Computed values

We ran PBE0 on the V_O-F_O complex in bixbyite yttrium(III) oxide and found that its ε(3+/2+) − E_v is 3.17 eV, its ε(2+/1+) − E_v is 4.25 eV and its ε(1+/0) − E_v is 5.40 eV.

We ran HSE06 on interstitial H in rutile HfO2 (space group P42/mnm) and found that its ε(1+/1-) − E_v is 4.16 eV and its E_c − ε(1+/1-) is 1.48 eV.

We ran HSE06 on the point defect H_i in magnesia (MgO) and found that its ε(1+/1-) − E_v is 4.84 eV and its E_c − ε(1+/1-) is 1.70 eV.

When a vacancy of O next to a vacancy of Ti in rutile TiO2 (space group P42/mnm) is calculated with HSE06 (remark: sensitive to the host's soft mode; the host may rearrange around v_O–v_Ti(+2); a lower state of v_O–v_Ti(+2) may be missing; the host may rearrange around v_O–v_Ti(+1)), the ε(2+/1+) − E_v is 0.26 eV and the E_c − ε(2+/1+) is 3.12 eV.

We ran DD-RSH-CAM on the point defect Si_Al in Al4SnSe7 (aluminum tin selenide) (space group Pc, monoclinic) (site at 0 0.06 0, multiplicity 2, Wyckoff letter a) and found that its ε(1+/1-) − E_v is 2.61 eV and its E_c − ε(1+/1-) is 1.04 eV.

We ran HSE06 on the point defect V_Pd in Ta2Pd3Se8 (tantalum palladium selenide) (space group Pbam, orthorhombic) (site at 0 0 0, multiplicity 2, Wyckoff letter a) and found that its ε(1-/2-) − E_v is 1.01 eV and its E_c − ε(1-/2-) is 0.22 eV.

We ran r2SCAN+rVV10 with HSE06 band edges on vanadium on the tungsten site in tungsten oxide tetrafluoride (WOF4) (space group I4, tetragonal) and found that its ε(1+/0) − E_v is 1.42 eV, its E_c − ε(1+/0) is 4.86 eV, its ε(0/1-) − E_v is 2.48 eV and its E_c − ε(0/1-) is 3.80 eV.

We ran PBE0 on the point defect S_O in hexagonal germanium oxide (remark: the host may rearrange around S_O(+2)) and found that its ε(2+/1+) − E_v is 1.64 eV.

We ran HSE06 on the point defect Na_Rb in Rb3PdH5 (rubidium palladium hydride) (space group P4/mbm, tetragonal) (Wyck. 4h, x/a = 0.18, y/b = 0.68, z/c = 0.5) and found that its ε(2+/0) − E_v is 1.37 eV and its E_c − ε(2+/0) is 2.44 eV.

When Sb on Te's site in Cs2Te3 (space group Cmc21) (site 4a at 0 0.28 0.65) is calculated with r2SCAN+rVV10 with HSE06 band edges, the ε(1+/0) − E_v is 0.25 eV, the E_c − ε(1+/0) is 0.91 eV, the ε(0/1-) − E_v is 1.08 eV and the E_c − ε(0/1-) is 0.08 eV.

We ran HSE06 on the N_O-Ga_Si complex in α-quartz silicon dioxide (space group P3_221, trigonal) (remark: the host may rearrange around Ga_Si–N_O(+3); Ga_Si–N_O(+3) may not be converged) and found that its ε(3+/1+) − E_v is 0.97 eV and its E_c − ε(3+/1+) is 6.82 eV.

We ran HSE06 on Li on Sr's site in SrNb2O6 (space group P21/c) and found that its ε(3+/2+) − E_v is 1.14 eV and its E_c − ε(3+/2+) is 3.39 eV.

We ran HSE06 on the point defect H_i in gallium sesquisulfide (Ga2S3) (space group Imm2, orthorhombic) and found that its ε(1+/1-) − E_v is 1.95 eV and its E_c − ε(1+/1-) is 0.64 eV.

We ran DD-RSH-CAM on the point defect H_i in Ga3AlO6 (gallium aluminum oxide) (space group P-1, triclinic) and found that its ε(1+/1-) − E_v is 5.43 eV and its E_c − ε(1+/1-) is 0.86 eV.

When the point defect Bi_Se in YBiSe3 (yttrium bismuth selenide) (space group P2_1/m, monoclinic) (site multiplicity 2, Wyckoff letter e, coordinates 0.75 0.25 -0.02) is calculated with r2SCAN+rVV10 with HSE06 band edges (remark: further charges may be stable), the ε(3+/0) − E_v is 0.49 eV, the E_c − ε(3+/0) is 1.43 eV, the ε(0/1-) − E_v is 0.77 eV and the E_c − ε(0/1-) is 1.15 eV.

We ran HSE06 on the point defect Sn_Sr in strontium tin oxide (SrSnO3) (space group Cmcm, orthorhombic) and found that its ε(2+/0) − E_v is 2.32 eV and its E_c − ε(2+/0) is 1.81 eV.

When the point defect H_i in CaAl2Si2-type As2BaCd2 (space group P-3m1, trigonal) is calculated with HSE06, the ε(1+/1-) − E_v is 0.63 eV and the E_c − ε(1+/1-) is 0.36 eV.

When the point defect La_Sr in GeN6Sr7 (space group Pbcn, orthorhombic) (Wyckoff position 8d at (0.2, 0.39, 0.12)) is calculated with HSE06, the ε(1+/0) − E_v is 2.14 eV and the E_c − ε(1+/0) is 0.01 eV.

We ran r2SCAN+rVV10 with HSE06 band edges on Co on Sn's site in Ca5Sn2As6 (space group Pbam) and found that its ε(0/1-) − E_v is 0.20 eV, its E_c − ε(0/1-) is 0.60 eV, its ε(1-/2-) − E_v is 0.44 eV and its E_c − ε(1-/2-) is 0.36 eV.

When the point defect V_S in BiScS3 (bismuth scandium sulfide) (space group P2_1/m, monoclinic) (site multiplicity 2, Wyckoff letter e, coordinates 0.73 0.25 0.97) is calculated with DD-RSH-CAM (remark: further charges may be stable), the ε(2+/0) − E_v is 0.93 eV and the E_c − ε(2+/0) is 1.08 eV.

When Ge on Mg's site in Sr2MgGe2O7 (space group P-421m) is calculated with HSE06 (remark: further charges may be stable), the ε(2+/0) − E_v is 3.96 eV and the E_c − ε(2+/0) is 1.53 eV.

We ran r2SCAN+rVV10 with HSE06 band edges on the point defect Fe_i in gallium(III) antimonide (GaSb) (remark: further charges may be stable) and found that its ε(1+/0) − E_v is 0.64 eV and its E_c − ε(1+/0) is 0.24 eV.

We ran HSE06 on the point defect N_O in magnesium tellurite molybdate (MgMoTeO6) (space group P2_12_12, orthorhombic) (Wyckoff 4c, x = 0.23, y = 0.17, z = 0.21) (remark: further charges may be stable) and found that its ε(0/1-) − E_v is 1.35 eV and its E_c − ε(0/1-) is 2.84 eV.

When the point defect Se_Bi in skippenite (Bi2Se2Te) is calculated with r2SCAN+rVV10 with HSE06 band edges, the ε(1+/1-) − E_v is 0.47 eV and the E_c − ε(1+/1-) is 0.72 eV.